First-principles data

[PBE+D3] magnesium germanium nitride in P3m1, No. 156, -1.6% axial strain in the [0001] direction: energy relative to the unstrained cell = 2.610 meV/atom, uniaxial stress, positive in tension = -4.150 GPa
[DFT-PBEsol] ordered Ge2.5Si0.5N4 in R-3m, No. 166, biaxially strained by -0.8% in the (0001) plane: volume = 9.5 Å³ per atom
[PET-OMAD-S (machine-learned potential)] Au4Ag in C2/m, No. 12, +1% axial strain in the [010] direction: volume = 16.9 Å³ per atom
[DFT (LDA)] CsCu4As3 in P4/mmm, No. 123: density of states within about 0.2 eV of the Fermi level = 0.505 states/eV per atom
[MACE-MPA-0 (machine-learned potential)] AlB3P4 in P-43m: Vickers hardness (empirical estimate) = 8.238 GPa, longitudinal speed of sound in a polycrystal = 8.027 km/s, transverse speed of sound in a polycrystal = 4.375 km/s, elastic Debye temperature = 612.4 K
[DFT-PBE] ordered Ta0.5Nb0.5C in P3m1, No. 156: volume = 11.2 Å³ per atom
[MACE-MPA-0+D3(BJ) (machine-learned potential)] Al4TeSe2S in P3m1 (remark: without LO-TO splitting): highest zone-center phonon frequency = 417 cm⁻¹
[PET-OMat-S (machine-learned potential)] TaTiN2 in Imm2, No. 44: lowest optical phonon at the zone centre (negative if imaginary) = 248.0 cm⁻¹